DFT results

cubic diamond (carbon), nitrogen–nitrogen complex (N_C–N_C), charge +1, spin 1/2, about D3d symmetry, nucleus: C with 4 C at 1.53 to 1.54 Å, 2.37 Å from the atom with the most spin, mean of 6 alike / PBEsol on HSE06 geometries / carbon-13 contact hyperfine coupling: 12.2 MHz / dipolar part of the ¹³C hyperfine interaction, (A∥ − A_iso)/2: 2.24 MHz / net unpaired spin inside the atomic Voronoi polyhedron: 0.017 electrons
wurtzite gallium nitride in P6₃mc, manganese–calcium complex (Mn_Ga–Ca_Ga), spin state with total moment 2 μB for defect charge +1 and 3 μB for defect charge 0 / HISS (remark: such values missed their lab check) / luminescence band width at 0 K for capture of an electron by the defect with charge +1: 0.55 eV